{"compound": "manganese hexafluorozirconate (MnZrF6)", "space_group": "R-3", "method": "r2SCAN+U+rVV10", "heat of formation [eV atom⁻¹]": -3.6}
{"compound": "germanium dibromide (GeBr2)", "space_group": "R-3m", "method": "r2SCAN+D4", "heat of formation [eV atom⁻¹]": -0.5}
{"compound": "InGeSe", "space_group": "R-3m", "method": "HSE06+D3", "heat of formation [eV atom⁻¹]": -0.4}
{"compound": "YSbSe3", "space_group": "Cmc2_1", "method": "r2SCAN", "heat of formation [eV atom⁻¹]": -1.2}
{"compound": "InCdAgSiP2S2", "space_group": "P-42_1m", "method": "r2SCAN", "heat of formation [eV atom⁻¹]": -0.4}
{"compound": "zirconium silicon sulfide (ZrSiS)", "space_group": "P4/nmm", "method": "r2SCAN", "heat of formation [eV atom⁻¹]": -1.4}
{"compound": "Tl4Os7ThPr22", "space_group": "Cmc2_1", "method": "r2SCAN", "heat of formation [eV atom⁻¹]": -0.2}
{"compound": "titanium dioxide-OI", "method": "r2SCANh", "heat of formation [eV atom⁻¹]": -3.3, "measured": "formation enthalpy -941.8 kJ/mol (brookite, 298 K)"}
{"compound": "half-Heusler CoNbSb", "method": "r2SCAN", "heat of formation [eV atom⁻¹]": -0.2}
{"compound": "Nb12HfO29", "space_group": "I-4m2", "method": "r2SCAN", "heat of formation [eV atom⁻¹]": -2.8}
{"compound": "Nb6SiSb", "space_group": "F4132", "method": "r2SCAN", "heat of formation [eV atom⁻¹]": -0.4}
{"compound": "Li2TiMoO6", "space_group": "R3", "method": "r2SCANh", "heat of formation [eV atom⁻¹]": -2.6}
{"compound": "perovskite copper selenite", "method": "r2SCAN+U", "heat of formation [eV atom⁻¹]": -0.9, "measured": "CuSeO3 (orthorhombic, Pbca): formation enthalpy -431.5 kJ/mol (298 K)"}
{"compound": "Na4GaAlTa2O10", "space_group": "Pmc21", "method": "r2SCAN", "heat of formation [eV atom⁻¹]": -2.7}
{"compound": "PdRh2NiY4", "space_group": "R-3m", "method": "PBEsol", "heat of formation [eV atom⁻¹]": -0.7}
{"compound": "Co3Fe", "space_group": "P6_3/mmc", "method": "r2SCAN", "heat of formation [eV atom⁻¹]": 0.1}